1. Al3Ti [I4/mmm], Cl_i, tetragonal D0_22-ordered, space group I4/mmm (No. 139): LAK + defect scattering theory (remark: not checked against measurements; a host atom left its site as it relaxed) residual resistivity in the dilute limit (averaged over directions) 17.1 μΩ cm per at.%
2. low-density a-InGaZnO4 model with ρ = 4.75 g·cm⁻³, O atom (neighbours Zn at 1.86 Å (which has 3 O), Zn at 1.90 Å (4 O), In at 2.16 Å (6 O); 2.95 Å from the defect) at an O vacancy holding one H (charge -1; as H on metal; the missing O was bonded to 1 In and 2 Ga; nearest metals Ga at 1.6 Å, Ga at 1.8 Å, In at 2.3 Å, Zn at 3.2 Å and Zn at 3.2 Å): LAK ΔSCF on r²SCAN geometries (remark: not checked against measurements; a learned potential made the glass; metals trap two of the electrons, and in HSE06 such forms are almost never as stable as charge +1; without the cell's charged background, about 0.2 eV higher per unit of positive charge) core-level O 1s binding-energy shift (relative to its element's mean in the defect-free film) -0.60 eV
3. amorphous HfO2 on amorphous In2O3, model's 3 Hf atoms bonded to five O in the amorphous HfO2 in a stack: PBEsol on HSE06 geometries (remark: atoms' shifts narrowly missed their lab check; one small model of the interface; the frozen core made Hf's shifts 21% too large in test molecules) mean initial-state Hf 4f binding-energy shift (relative to the mean line inside the amorphous HfO2) -0.06 eV, lowest initial-state Hf 4f binding-energy shift (relative to the mean line inside the amorphous HfO2) -0.28 eV, highest initial-state Hf 4f binding-energy shift (relative to the mean line inside the amorphous HfO2) 0.22 eV
4. perovskite (SrTiO3)_8 containing 4 substitutional Ca at Sr positions, one SQS realization, (111) film biaxially strained by 0%, symmetry P1: LDA (remark: not checked against measurements) theoretical band gap 2.1 eV
5. amorphous HfO2 with 6.7 OH/nm², reaction [C4H9S]* + HfCp2Cl2 → Cl* + [C4H9S]Hf(C5H5)2Cl (HfCp2Cl2 = dichlorobis(cyclopentadienyl)hafnium) at a full inhibitor layer of butanethiol (bound by BuSH + OH* → C4H9S* + H2O; 3.3 per nm²), less one molecule per cell,, surface cell area 1.19 nm²: optB88-vdW//r²SCAN+rVV10 (remark: not checked against measurements; from a constrained structure, not a true saddle; one patch of a glass that a learned potential made; the constraint may raise the top; the products lie above the transition state) transition-state energy (relative to the separated reactants) -0.05 eV
6. 3C-SiC, Ni_C, zero net charge: HSE06 (remark: from a small supercell, whose images affect the defect strongly) distance from Ni to Si (the 2 nearest Si) 2.05 Å, stretching force constant between Ni and Si (the 2 nearest Si) 16.9 eV/Å², distance from Ni to Si (the 3rd to 4th nearest Si) 2.12 Å, stretching force constant between Ni and Si (the 3rd to 4th nearest Si) 11.7 eV/Å²
7. 12-formula-unit anatase TiO2 cell containing 4 Al_Ti and 2 oxygen vacancies (V_O), one special quasirandom structure, stress-free, space group P1, ideal anatase axes ordered a ≤ b, monodomain, fixed strain, T = 0 K: LDA (remark: the same calculation in r2SCAN+rVV10 missed its lab check) lowest principal static permittivity 12.4, middle principal static permittivity 14.2, highest principal static permittivity 17.5
8. rupture of the Si–O linkage of Si(OSiH3)(OH)2-OSiH3 (a molecular model of SiO2) in water on attack by HO2⁻ (whose O–O linkage stays intact), associative pathway, 3 additional explicit waters, etchant concentration 1 mol/L: r²SCAN-D4/SMD//B3LYP-D4 (remark: this method missed its lab check) Gibbs energy barrier at 25 °C (largest rise from the reactants or any minimum reached first) 66.8 kJ/mol, log10 of the Eyring rate per bond in s⁻¹ (25 °C, 1 mol/L of etchant) 1.1